DFT results

DFT-r2SCAN predicts that an H-occupied O vacancy in amorphous In-Sc oxide with In:Sc = 5:1 (q = +1, μ₃-H with r(In–H) = 1.80, 2.35, 2.41 Å and shortest r(O···H) = 2.63 Å) (remark: a learned potential made the glass; this method's wavenumbers just missed their lab check) has a highest hydrogen mode frequency, harmonic of 1522 cm-1 and a Bader charge of H of -0.45 e.